{"compound": "PbEuBr4", "space_group": "R-3m, no. 166", "method": "r2SCAN+rVV10", "total magnetic moment per atom [μ_B/atom]": 1.2}
{"compound": "Li2CeSe3", "space_group": "C2/m, no. 12", "method": "r2SCAN", "Ce 5d orbital occupancy per atom": 2.2, "Ce 4f orbital occupancy per atom": 1.0, "centre of gravity of the occupied Ce 4f states with respect to the top of the valence band [eV]": -0.56, "Se 4p orbital occupancy per atom": 4.7, "centre of gravity of the occupied Se 4p states with respect to the top of the valence band [eV]": -1.35}
{"compound": "Mg2Cu3Si", "space_group": "R-3m, no. 166", "method": "r2SCAN", "remark": "metallic, and in good metals electrons carry most of the heat", "K/G": 1.51, "compressional wave velocity [km s⁻¹]": 6.28, "sound velocity vT (shear mode) [km s⁻¹]": 3.72, "average speed of sound [km s⁻¹]": 4.12, "characteristic Debye temperature Θ [K]": 510, "minimum lattice thermal conductivity [W/m-K]": 1.3}
{"compound": "Ti3NbGa2", "space_group": "P-3m1, no. 164", "method": "r2SCAN", "d(log moment)/d(log volume)": 5.51, "bulk modulus (K) [GPa]": 136}
{"compound": "Mg2FeGe2", "space_group": "C2/m, no. 12", "method": "r2SCAN", "bare plasma frequency ωpl [eV]": 1.97, "rms electron group velocity at EF [×10⁵ m/s]": 2.96, "ρ0 × λ [×10⁻¹⁶ Ω m²]": 40.4, "minimum unscreened plasma frequency [eV]": 1.88, "highest plasma frequency ωp in any direction [eV]": 2.07, "ρλ product along the best axis [×10⁻¹⁶ Ω m²]": 37.7}
{"compound": "Hg2NiPoO6", "space_group": "R-3, no. 148", "method": "HSE06", "calculated min. direct gap [eV]": 0.40}
{"compound": "TlCu3Te3", "space_group": "R-3, no. 148", "method": "r2SCAN+rVV10", "spectral reflectance R(λ) at 450 nm [%]": 30, "spectral reflectance R(λ) at 550 nm [%]": 19, "spectral reflectance R(λ) at 633 nm [%]": 23, "spectral reflectance R(λ) at 650 nm [%]": 24}
{"compound": "ordered Mg0.2Hg0.4Cd0.4Te", "space_group": "I-4m2, no. 119", "method": "r2SCAN+rVV10", "CBM effective mass [m_e]": 0.08}